{"compound": "monoclinic Mo2CoS4", "space_group": "C2/m, #12", "method": "DFT-PBE", "shortest center-to-vertex distance in the Co coordination polyhedron [Å]": 2.308, "largest Co–ligand distance in the first coordination shell [Å]": 2.333}
{"compound": "monoclinic MnCoSb2As2", "space_group": "Pm, #6", "method": "DFT-PBE", "shortest center-to-vertex distance in the Co coordination polyhedron [Å]": 2.362, "largest Co–ligand distance in the first coordination shell [Å]": 2.578}
{"compound": "monoclinic PtCo7Ge7Si", "space_group": "Cm, #8", "method": "DFT-PBEsol", "shortest center-to-vertex distance in the Co coordination polyhedron [Å]": 2.285, "largest Co–ligand distance in the first coordination shell [Å]": 2.950}
{"compound": "monoclinic FeCo2NiB4", "space_group": "Pm, #6", "method": "DFT-PBEsol", "shortest center-to-vertex distance in the Co coordination polyhedron [Å]": 2.035, "largest Co–ligand distance in the first coordination shell [Å]": 2.143}
{"compound": "FeCoPtNi", "space_group": "Pm", "method": "DFT-PBEsol", "shortest center-to-vertex distance in the Co coordination polyhedron [Å]": 2.464, "largest Co–ligand distance in the first coordination shell [Å]": 2.838}
{"compound": "hexagonal Ru3Co", "space_group": "P-6m2, #187", "system": "-2% biaxial strain in the (0001) plane", "method": "DFT-PBEsol", "remark": "doubtful", "shortest center-to-vertex distance in the Co coordination polyhedron [Å]": 2.522, "strain perpendicular to the (0001) plane [%]": 0.619}
{"compound": "monoclinic Fe7Co", "space_group": "P2/m, #10", "method": "DFT-PBE", "shortest center-to-vertex distance in the Co coordination polyhedron [Å]": 2.454, "largest Co–ligand distance in the first coordination shell [Å]": 2.462}